Calculated properties

Hg3Zn2S4Te (space group R3m) / DFT (PBEsol) / atomic volume: 25 Å3/atom